GaAg2Mg6 [P-3m1, trigonal], point defect v_{Mg}⁰ (next to 4 Ag and 10 Mg), 36-atom simulation cell by HSE => density of states within about 0.4 eV of the Fermi energy 0.276 states/eV per atom